DFT results

Bi5SiS4 in I4/m; HSE; atomic volume: 26 Å^3/atom
orthorhombic Y-Mn-Ru compound Y2MnRu2 in Immm; GGA-PBEsol; atomic volume: 19 Å^3/atom